Calculated properties

According to PBE, Zr10Al6O in P-31m (-1.2% biaxial strain in the (11-20) plane) (remark: doubtful) has a strain energy per atom of 3.064 meV per atom. At the PBEsol level, LiLaIn6 in P4/mmm (remark: doubtful: the k-mesh, or the interpolation on it, may be too coarse) shows a volume per atom of 24.2 Å3/atom.